{"formula": "monoclinic zirconium(IV) oxide", "case": "Naᵢ", "xc": "DD-RSH-CAM", "shortest Na–O bond length, q = +1 [angstrom]": 2.03, "shortest Na–O bond length, q = 0 [angstrom]": 2.04}